DFT results

We ran PBEsol ΔSCF on r²SCAN+rVV10 geometries on a surface Hf atom (bonded to 6 O, and to Cl of the adsorbate; 4.0 Å below the adsorbate-free surface's top heavy atom) beside intact adsorbed Cl2 on non-crystalline HfO2 carrying 6.7 fluorine atoms per nm² of surface (coverage = 0.84/nm2) (remark: its lab check passed, but had no case like this; one small patch, and a learned potential made the glass; the surface is metastable, as it has a lower form; less sure for a transition metal in a compound) and found that its Hf 4f7/2 core-level shift with respect to the substrate line is -0.01 eV.